At the PBEsol on HSE06 geometries level, Zr-site Ru (RuZr) in m-zirconium dioxide (charge -3, spin 1/2, about C1 symmetry, nucleus: Zr with 7 O at 2.12 to 2.30 Å and 1 Ru at 2.68 Å, 2.68 Å from the atom with the most spin) (remark: hardly checked against measurements for such a metal; this charge is never the stable one; the isotropic part lacks core polarization) shows an axial ⁹¹Zr hyperfine coupling b (A∥ = a + 2b) of 0.93 MHz.
According to HSE, Ga on Hf's site next to W on Hf's site in HfZrO4 (Pc) (polar orthorhombic phase, Hf and Zr in alternate (001) planes, charge 0, spin 1/2, about C1 symmetry, nucleus: Zr with 7 O at 2.02 to 2.32 Å, 3.46 Å from the atom with the most spin) (remark: hardly checked against measurements for such a metal; the isotropic part lacks core polarization) has an axial ⁹¹Zr hyperfine coupling b (A∥ = a + 2b) of 0.45 MHz.